Computed values

formula; symmetry; case; method; remark; result
monoclinic hafnium(IV) oxide; -; interstitial O (O_i), charge +1, spin 1/2, about C1 symmetry, nucleus: O with 1 O at 1.38 Å and 3 Hf at 2.17 to 2.77 Å, part of the defect and with the most spin; PBEsol on HSE06 geometries; the sign means little, as η is near 1; e²qQ/h for ¹⁷O 12.6 MHz
anatase TiO2; I41/amd; Al on Ti's site, charge 0, spin 1/2, about Cs symmetry, nucleus: O with 1 Al at 1.94 Å and 2 Ti at 2.07 to 2.28 Å, with the most spin; r²SCAN on HSE06 geometries; a lower, rearranged state exists; "e²qQ/h for ¹⁷O -13.1 MHz; Voronoi atomic spin population ρ 0.811 electrons"
InGaZnO4; P2/m; F on O's site next to interstitial F, Ga and Zn ordered in rows, charge +2, spin 1, on the O site with 2 Ga and 2 Zn at a mean 1.99 Å, about C1 symmetry, nucleus: O with 1 Ga at 1.94 Å and 2 Zn at 2.05 Å, with the most spin; r²SCAN on HSE06 geometries; the defect's images may have set the spin's place; "e²qQ/h for ¹⁷O -8.79 MHz; Voronoi atomic spin population ρ 0.619 electrons"
hafnium zirconate; Pc, monoclinic; oxygen–hafnium divacancy (V_O–V_Hf), polar orthorhombic phase, Hf and Zr in alternate (001) planes, charge -1, spin 1/2, on the O site with 2 Hf and 1 Zr at a mean 2.11 Å, about C1 symmetry, nucleus: O with 2 Zr at 2.04 to 2.15 Å and 1 Hf at 2.07 Å, 2.72 Å from the atom with the most spin; r²SCAN on HSE06 geometries; this charge is never the stable one; "e²qQ/h for ¹⁷O 1.92 MHz; Voronoi atomic spin population ρ 0.019 electrons"
monoclinic gallium sesquioxide; -; N interstitial (N_i), charge 0, spin 1/2, about C1 symmetry, nucleus: O with 1 N at 1.32 Å and 1 Ga at 1.90 Å, 1.32 Å from the atom with the most spin; hybrid DFT (HSE06); the sign means little, as η is near 1; "e²qQ/h for ¹⁷O 11.0 MHz; η_EFG 0.98"
α-aluminum(III) oxide; R-3c, rhombohedral; vacancy–C complex (V_Al–C_Al), charge +1, spin 3/2, about C1 symmetry, nucleus: O with 4 Al at 1.85 to 2.07 Å, 2.44 Å from the atom with the most spin; PBEsol on HSE06 geometries; "a state with opposed spins is lower; the ground state is unsure; the sign means little, as η is near 1"; e²qQ/h for ¹⁷O 0.89 MHz
hexagonal lanthanum sesquioxide; P-3m1, trigonal; C substitutional on O (C_O), charge -1, spin 1/2, on the O site with 6 La at a mean 2.73 Å, about D3d symmetry, nucleus: O with 4 La at 2.35 to 2.43 Å, 5.07 Å from the atom with the most spin, mean of 6 alike; r²SCAN on HSE06 geometries; -; "e²qQ/h for ¹⁷O -0.46 MHz; Voronoi atomic spin population ρ 0.006 electrons"
wurtzite AlN; P63mc; O on N's site next to a vacancy of Al, charge -1, spin 1/2, about C1 symmetry, nucleus: O with 3 Al at 1.81 to 1.82 Å, part of the defect, 3.56 Å from the atom with the most spin; r²SCAN on HSE06 geometries; -; "e²qQ/h for ¹⁷O 3.37 MHz; Voronoi atomic spin population ρ 0.000 electrons"
alpha-quartz silicon(IV) oxide; P3221, trigonal; B–As complex (B_Si–As_Si), charge +1, spin 1/2, about C1 symmetry, nucleus: O with 2 Si at 1.61 to 1.63 Å, 2.63 Å from the atom with the most spin; r²SCAN on HSE06 geometries; HSE06, which gave the structure, may spread the hole too far; "e²qQ/h for ¹⁷O -5.18 MHz; Voronoi atomic spin population ρ 0.047 electrons"
wurtzite zinc monoxide; P63mc, hexagonal; vacancy on the O sublattice (V_O), charge +1, spin 1/2, about C3v symmetry, nucleus: O with 4 Zn at 1.97 Å, 4.9 Å from the atom with the most spin, mean of 6 alike; r²SCAN on HSE06 geometries; this charge is never the stable one; "e²qQ/h for ¹⁷O 0.03 MHz; Voronoi atomic spin population ρ 0.002 electrons"
HfSiO4; I41/amd; vacancy of O next to a vacancy of Si, charge -1, spin 1/2, about C1 symmetry, nucleus: O with 2 Hf at 2.05 to 2.13 Å and 1 O at 2.22 Å, with the most spin; r²SCAN on HSE06 geometries; this charge is never the stable one; "e²qQ/h for ¹⁷O -14.1 MHz; Voronoi atomic spin population ρ 0.837 electrons"
B1 magnesium monoxide; -; B substitutional on Mg (B_Mg), charge 0, spin 1/2, about C3v symmetry, nucleus: O with 1 B at 1.53 Å and 5 Mg at 2.09 to 2.38 Å, 1.53 Å from the atom with the most spin, mean of 3 alike; r²SCAN on HSE06 geometries; -; "e²qQ/h for ¹⁷O -4.28 MHz; Voronoi atomic spin population ρ 0.042 electrons"
baddeleyite (zirconium(IV) oxide); -; vacancy on the O sublattice (V_O), charge +1, spin 1/2, on the O site with 3 Zr at a mean 2.09 Å, about C1 symmetry, nucleus: O with 4 Zr at 2.10 to 2.28 Å, 4.98 Å from the atom with the most spin; PBEsol on HSE06 geometries; the sign means little, as η is near 1; e²qQ/h for ¹⁷O -0.67 MHz
c-diindium trioxide; -; interstitial O (O_i), charge +1, spin 1/2, about C1 symmetry, nucleus: O with 1 O at 1.32 Å and 2 In at 2.18 to 2.32 Å, part of the defect and with the most spin; r²SCAN on HSE06 geometries; -; "e²qQ/h for ¹⁷O 14.0 MHz; Voronoi atomic spin population ρ 0.512 electrons"
cubic yttrium sesquioxide; Ia-3, cubic; vacancy on the Y sublattice (V_Y), charge 0, spin 1/2, on the Y site with 6 O at a mean 2.28 Å, about C2 symmetry, nucleus: O with 1 O at 1.32 Å and 2 Y at 2.57 to 2.61 Å, with the most spin, mean of 2 alike; PBEsol on HSE06 geometries; the sign means little, as η is near 1; e²qQ/h for ¹⁷O 13.8 MHz